{"compound": "orthorhombic Fe3Co", "space_group": "Cmmm", "method": "DFT (r2SCAN)", "remark": "without LO-TO splitting", "highest zone-center phonon frequency [cm⁻¹]": 317}